zinc-blende GaAs (F-43m), N on As's site next to Se on As's site, charge 0, spin 1/2, about Cs symmetry, nucleus: Se with 4 Ga at 2.53 to 2.70 Å, part of the defect, 2.7 Å from the atom with the most spin; PBEsol on HSE06 geometries (remark: this charge is never the stable one; the cell is far too small for this state; rough, as it's sensitive to the k-mesh; the isotropic part lacks core polarization; in a test radical the isotropic part was over 25% off the all-electron value); ⁷⁷Se isotropic hyperfine constant a$_{iso}$ 16.1 MHz; anisotropic ⁷⁷Se hyperfine coupling constant b (A∥ = a + 2b) 5.22 MHz